Q: What does harmonic transition-state theory on optB88-vdW//rev-vdW-DF2 give for the ALD surface step HCOOH* + F* → HCOO* + HF* on Mo(110) with 10.7 nm⁻² of preadsorbed F (1.12 nm² cell) (remark: the same calculation in rev-vdW-DF2 missed its lab check on clean surfaces' barriers; an adsorbed state may be short-lived; the layer rearranges into a higher form than its reference, and a lower one may exist; the layer has a lower arrangement that the search missed)?
A: The log10(k<sub>rev</sub>/s⁻¹) at 300 °C, per site at unit coverages is 10.1.

Q: What does harmonic transition-state theory on r2SCAN+rVV10//rev-vdW-DF2 give for the surface reaction MoF5(ads) + SiI3(ads) → MoF4(ads) + SiFI3(ads) on Si-terminated Mo3Si(110) (remark: the same calculation in rev-vdW-DF2 missed its lab check on barriers; a bond is so stretched that an adsorbate may be little more than its pieces)?
A: The log10(k<sub>rev</sub>/s⁻¹) at 300 °C, per site at unit coverages is -4.1.

Task: estimate the harmonic transition-state theory on rev-vdW-DF2 result for SiH<sub>2</sub>I* → SiH<sub>2</sub>* + I* on the Si-terminated NbSi<sub>2</sub>(10-12) surface (remark: this method missed its lab check on barriers; the saddle has no imaginary mode on a rigid slab).
Answer: log10(k<sub>rev</sub>/s⁻¹) at 300 °C, per site at unit coverages 7.8

Q: What does harmonic transition-state theory on RPBE//rev-vdW-DF2 give for cyclo[CHCHCHCHCHCHCHCH]* ring opening to CHCHCHCHCHCHCHCH* over Cu(111) (remark: only an estimate, as no saddle converged)?
A: The log10 of the reverse rate constant in s⁻¹ at 300 °C is 6.1 and the log10 of the reactive sticking probability at 300 °C is -23.7.

Task: estimate the harmonic transition-state theory on rev-vdW-DF2 result for the reaction WBr5* + Si* → WBr4* + SiBr* on Si-terminated tetragonal WSi2(112) (remark: this method missed its lab check on barriers; the surface itself rearranges; further bonds break past the saddle).
Answer: log10(k<sub>rev</sub>/s⁻¹) at 300 °C, per site at unit coverages 4.2

Q: What does harmonic transition-state theory on RPBE//rev-vdW-DF2 give for the reaction CH3CH(CH3)CH3* → CH3CH(CH2)CH3* + H* on Al/Rh-terminated RhAl(110)?
A: The log10(k<sub>rev</sub>/s⁻¹) at 300 °C, per site at unit coverages is 9.2 and the log10 of the reactive sticking probability at 300 °C is -13.4.

Q: What does harmonic transition-state theory on RPBE//rev-vdW-DF2 give for the surface reaction Mo(CO)4(ads) → Mo(CO)3(ads) + CO(ads) on Mo/N-terminated β-Mo2N(001) (remark: the saddle has no imaginary mode on a rigid slab)?
A: The log10(k<sub>rev</sub>/s⁻¹) at 300 °C, per site at unit coverages is 10.1.

Task: estimate the harmonic transition-state theory on optB88-vdW//rev-vdW-DF2 result for the cleavage of adsorbed Ti(CH<sub>3</sub>)Cl<sub>3</sub> into adsorbed Ti(CH<sub>3</sub>)Cl<sub>2</sub> and one Cl adatom on the Si-terminated (021) face of TiSi<sub>2</sub> in the C49 structure (lattice constants ordered a < c < b) (remark: the same calculation in rev-vdW-DF2 missed its lab check on barriers; the surface itself rearranges; DFT didn't follow the whole path).
Answer: log10(k<sub>rev</sub>/s⁻¹) at 300 °C, per site at unit coverages 2.6

Task: estimate the harmonic transition-state theory on rev-vdW-DF2 result for the reaction AlH3Br* + ScBr2* → AlH2Br* + ScHBr2* on Al/Sc-terminated Al3Sc(111) (remark: this method missed its lab check on barriers; further bonds break past the saddle).
Answer: log10(k<sub>rev</sub>/s⁻¹) at 300 °C, per site at unit coverages 9.8

Q: What does harmonic transition-state theory on RPBE//rev-vdW-DF2 give for the CH<sub>3</sub>CH(CH<sub>3</sub>)CH(CH<sub>3</sub>)CH<sub>3</sub>* ⟶ CH<sub>3</sub>CH(CH<sub>3</sub>)C(CH<sub>3</sub>)CH<sub>3</sub>* + H* dissociation on the mixed Ru/Si-terminated (110) facet of RuSi (CsCl type) (remark: the barrier may be too low, as DFT didn't follow the whole path)?
A: The log10(k<sub>rev</sub>/s⁻¹) at 300 °C, per site at unit coverages is 6.5 and the log10 of the reactive sticking probability at 300 °C is -23.2.

Task: estimate the harmonic transition-state theory on rev-vdW-DF2 result for the reaction I2* → 2 I* on Al-terminated θ-CuAl2(001) (remark: this method missed its lab check on barriers; the path may rise further; only an estimate, as no saddle converged; a reactant or product has no intact minimum).
Answer: log10(k<sub>rev</sub>/s⁻¹) at 300 °C, per site at unit coverages -3.4

Task: estimate the harmonic transition-state theory on r2SCAN+rVV10//rev-vdW-DF2 result for the reaction SiH3SiHSiH3* → SiH3SiH* + SiH3* on Mo/Si-terminated tetragonal MoSi2(110) (remark: the same calculation in rev-vdW-DF2 missed its lab check on barriers).
Answer: log10(k<sub>rev</sub>/s⁻¹) at 300 °C, per site at unit coverages 9.9